With DFT (PBEsol), we obtain for Na<sub>2</sub>MnSnSe<sub>4</sub> (space group I-4) an effective mass of electrons of 0.55 m_e.

With DFT (r2SCAN), we obtain for petzite (Ag3AuTe2) a unit-cell parameter a of 10.46 Å, a mass density of 8.998 g/cm3 and a mean NN distance of 2.794 Å. When it is measured, a = 10.38 Å (petzite (cubic), 298 K, natural specimen, X-ray diffraction) and the density is 9.214 g/cm³ (petzite, X-ray).